DFT results

the reaction N2H4* → NH2NH* + H* on Ru(10-15) precovered with 1.2 dmpd per nm², 1.69 nm² cell, dmpd: 2,4-dimethylpentadienyl | RPBE//rev-vdW-DF2 (remark: the clean surface's cell may differ in width) | ΔE_TS relative to the clean surface (gas-phase reference for both): 0.27 eV
bond cleavage in H2O* to yield OH* and H* on Rh(111) with an acetylacetonate adlayer of 1.9 ligands nm⁻², 1.57 nm² cell, acac: acetylacetonate | rev-vdW-DF2 (remark: this method missed its lab check on clean surfaces' barriers; the clean surface's cell may differ in width) | ΔE_TS relative to the clean surface (gas-phase reference for both): -0.20 eV
bond cleavage in HCOOH* to yield COOH* and H* on Ir(111) with an acetylacetonate adlayer of 1.9 ligands nm⁻², 1.61 nm² cell, acac: acetylacetonate | optB88-vdW//rev-vdW-DF2 (remark: the same calculation in rev-vdW-DF2 missed its lab check on clean surfaces' barriers; the clean surface's cell may differ in width) | ΔE_TS relative to the clean surface (gas-phase reference for both): -0.21 eV
CH3OH* → CH3O* + H* on Mo(321) precovered with 1.2 C6H6/nm², A = 1.67 nm² | r2SCAN+rVV10//rev-vdW-DF2 (remark: the same calculation in rev-vdW-DF2 missed its lab check on clean surfaces' barriers; the clean surface's cell may differ in width) | ΔE_TS relative to the clean surface (gas-phase reference for both): 0.11 eV
the reaction Ni(iPr-dad)2* → Ni(CH3CH(CH3)NCHCHNC(CH3)CH3)(iPr-dad)* + H* on Ni/Si-terminated NiSi(111) precovered with 2.6 Si per nm², 1.54 nm² cell, iPr-dad: 1,4-diisopropyl-1,4-diazabutadiene | rev-vdW-DF2 (remark: this method missed its lab check on clean surfaces' barriers; DFT didn't follow the whole path; it binds differently on the clean surface) | ΔE_TS relative to the clean surface (gas-phase reference for both): 0.07 eV